DFT results

compound & symmetry & system & functional & result \\
\hline
Zr6NiGa2 & P-62m & neutral Zr vacancy (14-fold site), 27-atom cell, from the pure elements & r²SCAN & E$_{form}$ 2.9 eV \\
cupric oxide & P4$_{2}$/mmc & substitutional phosphorus impurity at the oxygen site (PO), dopant: P, 5% & r²SCAN & unit-cell parameter a 2.924 Å; lattice parameter c 5.149 Å; average of the 4 shortest interatomic distances from the doping site 2.166 Å; per-atom volume change ΔV/V$_{0}$ 2.589 % \\